Calculated properties

compound	symmetry	theory	remark	enthalpy of mixing ΔH_mix from the Amm2 end members Cs2LiSbBr6 and Cs2LiSbI6 [meV/atom]
Cs2LiSbI4Br2	Pm	GGA-PBE	doubtful: the cell and its end members may not have kept one structure	-2.923